First-principles data

When a freestanding HfO2 membrane with (111) faces and 5 cation layers, derived from the centrosymmetric Pbcn polymorph (indices based on a 4.9 × 5.7 × 5.2 Å unit cell, -1.5% in-plane biaxial strain, no adsorbates) is calculated with r2SCAN+rVV10 (remark: not checked against measurements; it may have no barrier to the lower form; only metastable), the diagonal component of the surface stress tensor along the 7.04 Å cell edge (tension positive) is 7.09 N/m, the diagonal component of the surface stress tensor perpendicular to the 7.04 Å lattice vector (tension taken as positive) is 7.29 N/m and the surface shear stress magnitude along the 7.04 Å cell vector is 2.45 N/m.